3C-SiC in F-43m, Fe migration by the interstitial mechanism, path: the lowest for long-range travel, charge +2 by r²SCAN (remark: a change of spin could lower the barrier; not checked against measurements) → lowest principal value of the saddle's elastic dipole less the ground state's orientation average (positive if it expands the crystal) -0.3 eV, middle principal value of the saddle's elastic dipole less the ground state's orientation average (positive if it expands the crystal) 11.3 eV, highest principal value of the saddle's elastic dipole less the ground state's orientation average (positive if it expands the crystal) 23.4 eV
cubic Ta in Im-3m, vacancy-mediated Cr diffusion on the Ta sublattice, path: the lowest for long-range travel by PBEsol (remark: this method missed its lab check) → lowest principal value of the saddle's elastic dipole less the ground state's orientation average (positive if it expands the crystal) 2.9 eV, middle principal value of the saddle's elastic dipole less the ground state's orientation average (positive if it expands the crystal) 2.9 eV, highest principal value of the saddle's elastic dipole less the ground state's orientation average (positive if it expands the crystal) 3.8 eV
GaAs, vacancy-mediated Sc diffusion on the Ga sublattice, path: the lowest for long-range travel, charge -3 by PBEsol (remark: a rival form or path lies close; the same calculation in r2SCAN missed its lab check) → lowest principal value of the saddle's elastic dipole less the ground state's orientation average (positive if it expands the crystal) -5.4 eV, middle principal value of the saddle's elastic dipole less the ground state's orientation average (positive if it expands the crystal) 0.9 eV, highest principal value of the saddle's elastic dipole less the ground state's orientation average (positive if it expands the crystal) 3.1 eV
cubic Sc2O3, vacancy-mediated Zn diffusion on the Sc sublattice, path: the lowest for long-range travel, charge -4 by r²SCAN (remark: the pair may not be bound; a rival form or path lies close; not checked against measurements) → lowest principal value of the saddle's elastic dipole less the ground state's orientation average (positive if it expands the crystal) -7.4 eV, middle principal value of the saddle's elastic dipole less the ground state's orientation average (positive if it expands the crystal) 2.5 eV, highest principal value of the saddle's elastic dipole less the ground state's orientation average (positive if it expands the crystal) 8.9 eV
wurtzite BeO in P6_3mc, migration of the Ni interstitial, path: the lowest for long-range travel within one plane, charge 0 by HSE06 (remark: a rival form or path lies close; not checked against measurements) → lowest principal value of the saddle's elastic dipole less the ground state's orientation average (positive if it expands the crystal) -7.0 eV, middle principal value of the saddle's elastic dipole less the ground state's orientation average (positive if it expands the crystal) -1.0 eV, highest principal value of the saddle's elastic dipole less the ground state's orientation average (positive if it expands the crystal) 8.4 eV
InP, migration of the C interstitial, path: the lowest for long-range travel, charge +2 by HSE06 (remark: a rival form or path lies close; the same calculation in r2SCAN missed its lab check) → lowest principal value of the saddle's elastic dipole less the ground state's orientation average (positive if it expands the crystal) -8.0 eV, middle principal value of the saddle's elastic dipole less the ground state's orientation average (positive if it expands the crystal) 0.4 eV, highest principal value of the saddle's elastic dipole less the ground state's orientation average (positive if it expands the crystal) 4.6 eV
zinc-blende ZnS in F-43m, migration of the Pt interstitial, path: the lowest for long-range travel, charge 0 by PBEsol (remark: not checked against measurements) → lowest principal value of the saddle's elastic dipole less the ground state's orientation average (positive if it expands the crystal) -5.6 eV, middle principal value of the saddle's elastic dipole less the ground state's orientation average (positive if it expands the crystal) -2.1 eV, highest principal value of the saddle's elastic dipole less the ground state's orientation average (positive if it expands the crystal) 3.2 eV